Computed values

compound; space group; system; method; remark; result
gaseous Al(N(CH3)2)2(SiH3); -; -; ωB97X-D3(BJ); -; total dipole moment 1.63 D
aqueous conversion of [Ca(C5H7O2)(H2O)5]⁺ (pentagonal bipyramidal, singlet, ligand bound by 2 carbonyl O) to [Ca(C5H7O2)(H2O)4]⁺ (octahedral, singlet, ligand bound by 2 carbonyl O); -; "balanced by liquid water; ligand, in any protonation state: acetylacetonate"; PBE0-D3(BJ)/SMD//B3LYP-D4 with no outer waters; not checked against measurements; standard free energy change ΔG° at 25 °C 3.2 kJ mol⁻¹
amorphous HfO2 with 6.7 OH per nm²; -; reaction O-H* + ZrCl4 → O-ZrCl3* + HCl, 1.19 nm² cell; ωB97M-V//r2SCAN+rVV10; "not checked against measurements; includes a surface proton's move; one patch of a glass that a learned potential made"; "ΔE_rxn (separated reactants → adsorbed products) -1.92 eV; E(separated products) − E(separated reactants) -1.67 eV; energy of desorption of the volatile product 0.25 eV"
InGaZnO₄; No. 10; Ga vacancy, cation-ordered supercell, global-minimum configuration found per charge state; r2SCAN; "a doubtful state; not checked against measurements"; V_rel (q = 0) 3.8 Å^3
gas-phase reaction IrCp(CO)(CNMe) → IrCp(CO) + CNMe; -; CNMe: methyl isocyanide; PBE0-D3(BJ); -; "d_reactant(Ir-C), leaving ligand 1.863 Å; total Wiberg-Mayer bond order to the leaving ligand 1.06; inverse compliance constant of the breaking bond 383 N/m; Bader charge of the leaving ligand in the reactant -0.09 e; D_e to unrelaxed fragments 339 kJ mol⁻¹"
Cu bulk crystal; Fm-3m; etch reaction Cu(s) + 2 Hacac(g) → Cu(acac)2(g) + H2(g); rev-vdW-DF2//r2SCAN+rVV10; only r2SCAN+rVV10 has a lab check's verdict; overall reaction energy, normalised to the number of atoms removed 1.27 eV
alpha-Al2O3; R-3c; P on Al's site, charge -2; r2SCAN; such values missed their lab check, which had only other elements; "initial-state Al 2p BE shift vs. pristine bulk (one atom, 2.5 Å from defect center) -0.47 eV; mean Al 2p BE shift vs. defect-free bulk in the initial-state approximation (2 atoms 3.0 Å from the defect centre, lower-valued of 2 groups at this distance) -0.77 eV; mean Al 2p BE shift vs. defect-free bulk in the initial-state approximation (3 atoms 3.0 Å from the defect centre, higher-valued of 2 groups at this distance) -0.58 eV; initial-state Al 2p BE shift vs. pristine bulk (one atom, 3.3 Å from defect center) -1.34 eV"
aqueous cleavage of the Hf-O bond of Hf(OH)3-OY(OH)2(H2O) (a cluster model of doped or mixed HfO2) by HF with H3O⁺; -; explicit solvation by 3 extra waters, 1 molar etchant in preassociated form, bond from metal to entering group formed first; r2SCAN-D4/SMD//B3LYP-D4; "this method missed its lab check; includes the metal's uptake of water; the metal may hold too few waters; forms with a further bridge, which can be much lower, were left out"; "G_rel of the reactant complex (RC) at 25 °C, with the infinitely separated reactants set to zero -179.9 kJ mol⁻¹; G_rel of the 1st TS (forming Hf–F bond, 25 °C, zero at separated reactants) -148.1 kJ mol⁻¹; ΔG for forming the first intermediate, with the bond unbroken and a new non-water ligand on the metal, from the separate reactants at 25 °C -215.3 kJ mol⁻¹; free energy at 25 °C of the second activated complex (2 hydrogen transfers) relative to the sum of the individual reactant free energies -180.3 kJ mol⁻¹; Gibbs energy of the 2nd intermediate with respect to the infinitely separated reactants at 25 °C (bond retained, new group other than water coordinated to the metal) -183.2 kJ mol⁻¹; ΔG(separated reactants → Hf-O cleavage TS3) at 25 °C -176.5 kJ mol⁻¹"
pristine β-Si₃N₄(0001); -; "Si atom (in ClH2Si; bonded to 2 H and Cl, and to N of the surface) of reacted SiH2Cl2 (split into ClH2Si (on N and Si) and Cl (on Si)), adsorbed at an areal density of 0.67/nm²"; r2SCAN on r2SCAN+rVV10 geometries; "the surface is metastable, as it has a lower form; other products may be lower"; "ground-state q_Bader(Si) 2.76 e; net Bader charge of the core-ionized silicon atom, core-hole charge included 2.10 e; Bader electrons gained by the adsorbate upon core-hole creation (overestimates the charge transfer) 0.46"
the reaction RhCp(CO)2(g) + 5/4 O2(g) → Rh(s) + 3/4 CpH(g) + CO2(g) + 9/4 CO(g) + 1/4 H2O(g); -; -; rev-vdW-DF2; this method missed its lab check, putting depositions too far uphill; "electronic energy change of the reaction, ΔE -3.54 eV; thermodynamic driving force as ΔG of reaction at 200 °C, each gas at 1 bar -4.97 eV; thermodynamic driving force as ΔG of reaction at 300 °C, each gas at 1 bar -5.24 eV; thermodynamic driving force as ΔG of reaction at 400 °C, each gas at 1 bar -5.51 eV"
pristine (100) surface of TiN; -; "bis(ethylcyclopentadienyl)ruthenium adsorbed on a full inhibitor layer of hexanethiol (bound by HexSH → C6H13S* + ½ H2; 5.6 per nm²), 1.78 nm² periodic slab model"; r2SCAN+rVV10; its electronic state is in doubt; "closest H···H contact between the adsorbed molecule and the inhibitor layer 2.20 Å; vertical position of the precursor's Ru atom relative to the topmost non-hydrogen atom of the unperturbed layer, positive above 4.6 Å; net Bader charge of the adsorbed molecule 0.00 e"
amorphous SiCN:H with a hydrogen content of 21 at.% (simulation cell Si₄₆N₃₂C₂₆H₂₈); -; reaction Si-C + NH3 → Si-NH2 + H-C of one molecule with one Si-C bond, averaged over 3 representative bonds; PBE0-D3(BJ) on r2SCAN+rVV10 geometries; "the same calculation in r2SCAN+rVV10 missed its lab check on reaction energies; the glass is a bond-switching model; this glass's gap and easiest reactions may be those of defects; many such bonds gave no path"; ΔE_rxn (vs. free molecule + empty glass, negative = favourable) 0.26 eV